DFT results

LiCu₃TiTe₄ (P4̄3m)
functional: r²SCAN
heat of formation: -0.55 eV/atom

Zn₃Al (Pm3̄m)
functional: PET-OMat-S (machine-learned potential)
heat of formation: 0.02 eV/atom